In the lab, ZnS (phase not stated) shows a formation enthalpy of -48.5 kcal/mol, or -1.05 eV/atom (298 K). According to PET-OMAD-S (machine-learned potential), zinc sulfide (ZnS) [P63mc] (P63mc configuration 1 prior to optimization) has a heat of formation of -0.83 eV atom⁻¹.
Experiment gives ZrSi2 (C49, Cmcm) a formation enthalpy of -159 kJ/mol (298 K). At the r2SCAN+rVV10 level, zirconium disilicide (ZrSi2) [I4/mmm] (remark: doubtful: it includes the strain energy of another functional's geometry) shows a heat of formation of -0.37 eV atom⁻¹.
At the MACE-MPA-0 (machine-learned potential) level, V2MnFe intermetallic [P4/mmm] shows a heat of formation of -0.24 eV atom⁻¹.
According to SevenNet-0 (machine-learned potential), the gold indium antimonide Au4In7Sb [R3m] has a heat of formation of -0.22 eV atom⁻¹.